cubic CdS (110) covered by CuAu3 (110); r2SCAN+rVV10; shortest distance across 2.19 Å; interface dipole -0.65 eV
Ag3AsSe3 (11-20) covered by Ti5Si3 (10-11); r2SCAN+rVV10; shortest distance across 2.41 Å; interface dipole -1.37 eV
cubic HfO2 (111) covered by Hf (0001); r2SCAN+rVV10; shortest distance across 2.10 Å; interface dipole 1.38 eV
CaZrO3 (001) covered by MoB2 (10-14); r2SCAN+rVV10; shortest distance across 1.44 Å; interface dipole 2.02 eV
Bi4Te3 (01-15) covered by NbC (100); r2SCAN+rVV10; shortest distance across 2.80 Å; interface dipole -0.59 eV
InP (100) covered by SrHg (100); r2SCAN+rVV10; shortest distance across 2.87 Å; interface dipole -0.92 eV
P63/mmc Ti2GaC(0001) on P63/mmc K3Bi(0001); r2SCAN+rVV10; shortest distance across 2.71 Å; interface dipole 2.61 eV
GeAsSe (001) covered by Cu3Al (001); r2SCAN+rVV10; shortest distance across 2.41 Å; interface dipole 0.26 eV
Si2N2O (110) covered by Hf (10-10); r2SCAN+rVV10; shortest distance across 2.13 Å; interface dipole -0.24 eV
Pnma IrGe(001) on Cmc21 Ge2ON2(110); r2SCAN+rVV10; shortest distance across 1.80 Å; interface dipole -0.51 eV
ZrSe2 (0001) covered by Co2FeAl (111); r2SCAN+rVV10; shortest distance across 2.43 Å; interface dipole -1.23 eV
InGaO3 (11-20) covered by PdTe (10-10); r2SCAN+rVV10; shortest distance across 2.75 Å; interface dipole -0.25 eV
ZrGeO4 (001) covered by Ni3Si (100); r2SCAN+rVV10; shortest distance across 1.91 Å; interface dipole 0.62 eV
Pm-3m NdHg(110) on F-43m ScAuSn(110); r2SCAN+rVV10; shortest distance across 2.85 Å; interface dipole -0.91 eV
Sc2Te3 (001) covered by MnBi (10-10); r2SCAN+rVV10; shortest distance across 2.93 Å; interface dipole -0.15 eV
GaTe (20-1) covered by Pb (110); r2SCAN+rVV10; shortest distance across 3.43 Å; interface dipole -0.08 eV
AgTcO4 (001) covered by hexagonal YSi2 (10-11); r2SCAN+rVV10; shortest distance across 1.65 Å; interface dipole -1.51 eV
AlP (110) covered by Ti2GaC (0001); r2SCAN+rVV10; shortest distance across 2.50 Å; interface dipole 0.33 eV
GaPO4 (10-12) covered by W5Si3 (110); r2SCAN+rVV10; shortest distance across 2.01 Å; interface dipole -2.19 eV
AlInP2 (112) [zincblende (110)] covered by PtSi (101); r2SCAN+rVV10; shortest distance across 2.27 Å; interface dipole 0.28 eV
YSF (0001) covered by Zr (10-10); r2SCAN+rVV10; shortest distance across 2.07 Å; interface dipole -0.54 eV
Pm-3m VTc(110) on Pn-3m Cu2O(110); r2SCAN+rVV10; shortest distance across 1.93 Å; interface dipole 0.74 eV
Fm-3m Rh2P(100) on F-43m ZnTe(100); r2SCAN+rVV10; shortest distance across 2.48 Å; interface dipole -1.28 eV
B4C (010) covered by HoAs (100); r2SCAN+rVV10; shortest distance across 2.03 Å
hexagonal BN (0001) covered by PtCoO2 (0001); r2SCAN+rVV10; shortest distance across 2.08 Å; interface dipole 1.72 eV
ZrSe3 (001) covered by Ni2Si (101); r2SCAN+rVV10; shortest distance across 2.29 Å; interface dipole 0.12 eV
CdZnTe2 (001) [zincblende (100)] covered by CuTe (001); r2SCAN+rVV10; shortest distance across 3.23 Å; interface dipole -0.44 eV
Cu3VS4 (100) covered by NbTe2 (10-1); r2SCAN+rVV10; shortest distance across 2.47 Å
Ba3As2O8 (0001) covered by Pd2Si (11-21); r2SCAN+rVV10; shortest distance across 1.80 Å; interface dipole 3.44 eV
cubic GeTe (111) covered by ThNi2 (10-10); r2SCAN+rVV10; shortest distance across 2.33 Å; interface dipole -0.10 eV
Ba3P4 (110) covered by Mo3B2 (100); r2SCAN+rVV10; shortest distance across 2.34 Å; interface dipole 1.43 eV
triclinic HfZrO4 (001) [baddeleyite (001)] covered by Ga (001); r2SCAN+rVV10; shortest distance across 1.95 Å; interface dipole 0.25 eV